Computed values

AgIn2BiI6 [R3, no. 146] | DFT (PBEsol) | incompressibility: 22 GPa
ZrTa7 [P4/mmm, no. 123] | EAM (force field) | incompressibility: 184 GPa
Cd2BiSbO6 [R-3, no. 148] | PBEsol+U+D3(BJ) | incompressibility: 146 GPa
LaAg2Al3 [P6/mmm, no. 191] | HSE06 hybrid DFT | incompressibility: 85 GPa
In2Al4P3Bi3 [P3m1] | MACE-MPA-0 (machine-learned potential) (remark: doubtful: it relaxed to a cell whose proportions differ from the given one's by over 8%) | incompressibility: 54 GPa
GeSi11 [Pmm2, no. 25] | PET-OMAD-S (machine-learned potential) | incompressibility: 86 GPa
NbRu5 [P-62m, no. 189] | HSE06 hybrid DFT | incompressibility: 318 GPa
MoCu2 [P6/mmm, no. 191] | EAM (force field) | incompressibility: 111 GPa